Simulation summary

formula	case	method	remark	surface reaction energy ΔE, each adsorbate in its own cell [eV]
the reaction hfac* → CHC(CF3)O* + CF3CO* on Rh(211)	hfac: hexafluoroacetylacetonate	rev-vdW-DF2	not checked against measurements	0.04